DFT-r2SCAN run on low-density amorphous structure of InGaZnO4 at 5.53 grams per cubic centimetre, In atom (neighbours O at 2.09, 2.15, 2.16, 2.21, 2.24 and 2.42 Å; nearest metal Ga at 3.06 Å; 4.04 Å from the defect) at an O vacancy holding one H (charge 0; as H on metal; the missing O was bonded to 1 In and 2 Zn; nearest metals Zn at 1.3 Å, Zn at 2.1 Å, In at 2.1 Å, Ga at 3.1 Å and Zn at 3.7 Å) (remark: a learned potential made the glass; it may ionize in a larger cell; this form is never the stable one in HSE06) finished: s contribution to the local spin moment in the PAW sphere = 0.006 electrons, p component of the local spin magnetization in the PAW sphere = 0.001 electrons, l = 2 spin population in the atom's PAW augmentation sphere = 0.000 electrons